Computed values

We ran r²SCAN+rVV10 on a free-standing (110) film of 3 cation layers cut from zinc blende (F-43m) AlN (clean slab, indexed to a 4.4 × 4.4 × 4.4 Å bulk cell) (remark: not checked against measurements) and found that its surface stress σ_s parallel to the 3.08 Å side of the cell (+ tensile, − compressive) is -1.52 N/m, its surface stress ⊥ 3.08 Å cell edge (+ tensile, − compressive) is 0.88 N/m and its absolute shear surface stress along the 3.08 Å lattice vector is 0.01 N/m.